First-principles data

We ran HSE06 on monoclinic CsKCd$_{2}$SPo$_{2}$ (#8) (+3.6% biaxial strain in the (001) plane) (remark: without LO-TO splitting) and found that its highest zone-center phonon is 287 cm⁻¹.

When tetragonal TiNbRu$_{6}$ (#123) is calculated with r2SCAN, the phonon-limited resistivity at 300 K is 24.0 μΩ cm.

We ran PBEsol on rhombohedral KLaCs$_{2}$I$_{6}$ (#146) and found that its shear modulus (Hill average) is 2.48 GPa, its Young's modulus (Hill average) is 6.78 GPa, its elastic constant C11 is 16.32 GPa, its elastic constant C12 is 11.14 GPa and its elastic constant C13 is 7.45 GPa.

When ScZrRuCu (F-43m) is calculated with PBEsol, the bulk modulus is 146 GPa.

We ran HSE06 on trigonal Ti$_{3}$PtS$_{3}$Se$_{5}$ (#156) (remark: doubtful: it includes the strain energy of another functional's geometry) and found that its formation energy is -1.12 eV per atom.

We ran LDA on orthorhombic Pt$_{2}$CuGa (#69) and found that its density of states within about 0.4 eV of the Fermi level is 0.253 states/eV per atom.

When GeSn4C (Cm) (at 3 GPa) is calculated with PBEsol, the volume is 24.3 Å³ per atom.

We ran PBEsol on monoclinic Be$_{2}$Zn$_{2}$Se$_{3}$S (#8) and found that its bulk modulus is 75 GPa.